[optB88-vdW//rev-vdW-DF2] Mo(cyclo[CCHCHCHCH])(CH2CHCH2)(CO)2 surface species on (110)-oriented molybdenum (remark: the same calculation in rev-vdW-DF2 missed its lab check): formation energy (against Mo(s), CH4(g), H2O(g) and H2(g)) = 7.34 eV
[optB88-vdW//rev-vdW-DF2] CHC on Ru(10-11) (remark: the same calculation in rev-vdW-DF2 missed its lab check): formation energy (against CH4(g) and H2(g)) = 1.66 eV
[RPBE//rev-vdW-DF2] Ni(CH3CH(CH2)NCHCHNCH(CH3)CH3) adsorbed on Ni-terminated δ-Ni2Si(100) (axes b < a < c) (remark: the same calculation in rev-vdW-DF2 missed its lab check): formation energy (against Ni(s), CH4(g), NH3(g) and H2(g)) = 10.09 eV
[optB88-vdW//rev-vdW-DF2] COOH adsorbed on Rh(111) with an Cl precoverage of 6.0 nm⁻², periodic surface cell of 1.01 square nanometres (remark: the same calculation in rev-vdW-DF2 missed its lab check on clean surfaces): formation energy (against H2O(g), CH4(g) and H2(g)) = 1.20 eV, change in adsorption energy from the clean surface (positive if weaker) = 0.11 eV
[rev-vdW-DF2] Sc(CH3NC(CH3)NCH2) adsorbed on Al/Sc-terminated Al3Sc(111) precovered with 12.1 N per nm², periodic surface cell of 1.16 square nanometres (remark: this method missed its lab check on clean surfaces; the surface itself rearranges; the layer rearranges into a lower form than its reference; the layer has a lower arrangement that the search missed; may include a further rebuilding of the surface): formation energy (against Sc(s), CH4(g), NH3(g) and H2(g)) = -0.19 eV
[r²SCAN] fluorine-on-oxygen substitutional defect in InGaZnO4 (amorphous, 270 K/ps cooling), O site originally coordinated by Ga (1.89 Å) and three Zn (2.04, 2.04, 2.10 Å), E_F at the CBM, referenced to ½F2 and ½O2 (remark: a learned potential made the glass; not checked against measurements; one site in one model; may include the glass's own relaxation): formation energy (charge +1) = -1.33 eV
[r²SCAN+rVV10//rev-vdW-DF2] Rh(C2H5)(CO)2 adsorbed on Al/Rh-terminated RhAl(110) (remark: the same calculation in rev-vdW-DF2 missed its lab check): formation energy (against Rh(s), CH4(g), H2O(g) and H2(g)) = 4.19 eV
[HSE] an interstitial O2 molecule in amorphous In-Ga-Zn oxide (In:Ga:Zn = 4:1:1), at a site beside a void where it rests at charge 0 as a triplet O2 molecule, with O bonded to no metal, and O bonded to In at 2.48 Å, Fermi level at the conduction band minimum, against O2 gas (remark: a learned potential made the glass; not checked against measurements, and a related check on crystals missed; without dispersion; one site in one model; includes a lasting rearrangement of the glass): formation energy (charge -1) = 0.96 eV, formation energy (charge -2) = 0.71 eV
[DD-PBE0] substitutional F on the O site in amorphous In-Ga-O (In:Ga = 1:1), O site originally coordinated by Ga (1.83 Å) and two In (2.11, 2.16 Å), E_F at the CBM, referenced to ½F2 and ½O2 (remark: a learned potential made the glass; not checked against measurements; one site in one model): formation energy (charge +1) = -0.12 eV
[RPBE//rev-vdW-DF2] CH3C(C)NC adsorbed on Ni(111) (remark: the same calculation in rev-vdW-DF2 missed its lab check): formation energy (against CH4(g), NH3(g) and H2(g)) = 6.48 eV
[optB88-vdW//rev-vdW-DF2] Si2 on Ir(211) (remark: the same calculation in rev-vdW-DF2 missed its lab check; some starts fell apart, so it may be short-lived): formation energy (against SiH4(g) and H2(g)) = -3.18 eV
[HISS] substitutional chlorine impurity (Cl_O) in amorphous In-Ga-Zn-O of composition In:Ga:Zn = 2:1:2, on the oxygen site formerly bound to zinc at 1.88 Å, gallium at 2.07 Å and indium at 2.16 and 2.34 Å, Fermi energy at the conduction band edge, with respect to ½Cl2 and ½O2 (remark: a learned potential made the glass; not checked against measurements; one site in one model): formation energy (charge +1) = 2.32 eV, formation energy (charge -1) = 2.81 eV
[DD-PBE0] self-trapped-hole peroxide state (q = +2) in a-In-Ga-Zn-O with In:Ga:Zn = 2:1:1, on atoms within a few Å of an O site at the top of the valence band, originally bonded to Zn at 1.90 Å, Ga at 1.97 Å, In at 2.05 Å, Fermi level at the conduction band minimum, against the perfect film (remark: a learned potential made the glass; not checked against measurements, and a related check on crystals missed; one site in one model): formation energy (charge +2) = 3.75 eV
[HISS] Cl on O's site in amorphous In-Zn oxide (In:Zn = 2:1), at an O site originally bonded to In at 2.07 Å, In at 2.15 Å, In at 2.23 Å, In at 2.52 Å, Fermi level at the conduction band minimum, against ½Cl2 and ½O2 (remark: a learned potential made the glass; not checked against measurements; one site in one model; the ion has left its site, so it's more like an interstitial near a neutral vacancy; includes a lasting rearrangement of the glass): formation energy (charge -1) = 2.73 eV
[HSE] substitutional Cl on the O site in amorphous In-Zn-O (In:Zn = 1:2), O site originally coordinated by Zn (1.88 Å) and two In (2.03, 2.05 Å), E_F at the CBM, referenced to ½Cl2 and ½O2 (remark: a learned potential made the glass; not checked against measurements; one site in one model; the ion has left its site, so it's more like an interstitial near a neutral vacancy; includes a lasting rearrangement of the glass): formation energy (charge -1) = 2.57 eV
[rev-vdW-DF2] MoCp adsorbed on Mo/N-terminated β-Mo2N(001) (remark: this method missed its lab check): formation energy (against Mo(s), CH4(g) and H2(g)) = 5.12 eV
[rev-vdW-DF2] acac adsorbed on Al/Ni-terminated NiAl(110) precovered with 6.4 O per nm², 0.94 nm² cell, acac: acetylacetonate (remark: this method missed its lab check on clean surfaces; the search may have missed a lower arrangement of the layer): formation energy (against CH4(g), H2O(g) and H2(g)) = 3.55 eV, change in adsorption energy from the clean surface (positive if weaker) = -0.46 eV
[DD-PBE0] absorbed moisture (a single H2O, molecular or as two -OH groups) in amorphous indium-gallium-zinc oxide with a metal atom ratio of 2:1:3, at a site beside a void where it rests at charge 0 as two hydroxyls, with O bonded to Zn at 2.16 Å, In at 2.19 Å, Zn at 2.29 Å, and O bonded to Zn at 2.02 Å, Zn at 2.16 Å, In at 2.16 Å, Fermi level at the conduction band minimum, against water vapour (remark: a learned potential made the glass; not checked against measurements, and a related check on crystals missed; without dispersion; one site in one model): formation energy (charge 0) = -1.57 eV
[r²SCAN] an O vacancy near the interface of amorphous HfO2 on amorphous InGa3Zn2O8, 3.0 Å into the amorphous HfO2 from interface 2, at a site bonded to 3 Hf, Fermi level at the VBM of amorphous InGa3Zn2O8, against O2 molecules (remark: one site in one model; not checked against measurements): formation energy (charge +1) = 3.62 eV
[rev-vdW-DF2] ZrCpCl2 adsorbed on Si-terminated ZrSi2(021) (axes c < a < b) (remark: this method missed its lab check): formation energy (against Zr(s), CH4(g), HCl(g) and H2(g)) = -0.53 eV
[HISS] interstitial O2 in amorphous InGaZnO_x (In:Ga:Zn = 1:2:1), next to a cavity, relaxed structure at charge 0: triplet-state O2, first O not metal-bound, second O bound to Zn at 2.32 Å, E_F = E_C, O2 gas reference (remark: a learned potential made the glass; not checked against measurements, and a related check on crystals missed; without dispersion; one site in one model): formation energy (charge 0) = 1.52 eV, formation energy (charge -1) = 0.01 eV, formation energy (charge -2) = -0.84 eV
[HSE] substitutional fluorine impurity (F_O) in amorphous In-Ga-Zn-O of composition In:Ga:Zn = 10:1:1, at an O site originally bonded to In at 2.08 Å, Zn at 2.09 Å, In at 2.11 Å, In at 2.52 Å, Fermi level at the conduction band minimum, against ½F2 and ½O2 (remark: a learned potential made the glass; not checked against measurements; one site in one model; may include the glass's own relaxation; the ion has left its site, so it's more like an interstitial near a neutral vacancy): formation energy (charge -1) = 0.45 eV
[r²SCAN] substitutional fluorine impurity (F_O) in amorphous In-Ga-Zn-O of composition In:Ga:Zn = 3:1:2, O site originally coordinated by Ga (1.90 Å) and two In (2.04, 2.20 Å), E_F at the CBM, referenced to ½F2 and ½O2 (remark: a learned potential made the glass; not checked against measurements; one site in one model): formation energy (charge +1) = -1.62 eV
[HSE] a-In2O3 + 1 H2O (incorporated molecularly or as 2 OH), at a site beside a void where it rests at charge 0 as two hydroxyls, with O bonded to In at 2.15 Å, In at 2.17 Å, In at 2.19 Å, and O bonded to In at 2.14 Å, In at 2.17 Å, Fermi level at the conduction band minimum, against water vapour (remark: a learned potential made the glass; not checked against measurements, and a related check on crystals missed; without dispersion; one site in one model): formation energy (charge 0) = -0.86 eV
[rev-vdW-DF2] SiC surface species on a CoSi2(111) slab with silicon termination (remark: this method missed its lab check): formation energy (against CH4(g), SiH4(g) and H2(g)) = 2.08 eV
[HISS] substitutional N on the O site in amorphous In-Ga-O (In:Ga = 3:1), O site originally coordinated by Ga (1.97 Å) and three In (2.12, 2.19, 2.32 Å), E_F at the CBM, referenced to ½N2 and ½O2 (remark: a learned potential made the glass; not checked against measurements, and a related check on crystals missed; one site in one model): formation energy (charge +1) = 5.94 eV, formation energy (charge -1) = 4.38 eV
[optB88-vdW//rev-vdW-DF2] Ru(CO)2 adsorbed on Ru/Si-terminated CsCl-type RuSi(110) (remark: the same calculation in rev-vdW-DF2 missed its lab check): formation energy (against Ru(s), CH4(g), H2O(g) and H2(g)) = 2.93 eV
[rev-vdW-DF2] CH3NCH on the Si-terminated C49-TiSi2(021) surface (a < c < b) (remark: this method missed its lab check): formation energy (against CH4(g), NH3(g) and H2(g)) = 1.70 eV
[optB88-vdW//rev-vdW-DF2] SiFI adsorbate on the silicon-terminated (112) face of tetragonal-phase MoSi2 (remark: the same calculation in rev-vdW-DF2 missed its lab check; some starts fell apart, so it may be short-lived): formation energy (against HF(g), SiH4(g), HI(g) and H2(g)) = -2.68 eV
[HISS] near-interface V_O, monoclinic HfO2(001) on amorphous SiO2, 0.6 Å into the amorphous SiO2 from interface 2, at a site bonded to 1 Hf + 1 Si, Fermi level at the VBM of monoclinic HfO2, against O2 molecules (remark: one site in one model; not converged with the cell's size; not checked against measurements): formation energy (charge +2) = -2.52 eV
[rev-vdW-DF2] Ti(N(CH3)2)3Cp adsorbed on N/Ti-terminated TiN(100) (remark: this method missed its lab check): formation energy (against Ti(N(CH3)2)3Cp(g)) = -0.88 eV, formation energy (against Ti(s), CH4(g), NH3(g) and H2(g)) = 8.48 eV
[r²SCAN] missing O atom near the interface of amorphous Al2O3 with amorphous InGaZn4O7, interface 2, depth 2.1 Å into a-Al2O3, first shell of 3 Al, Fermi energy at the a-InGaZn4O7 VBM, molecular O2 as reference (remark: one site in one model; not converged with the cell's size; not checked against measurements): formation energy (charge +1) = 4.75 eV, formation energy (charge 0) = 6.08 eV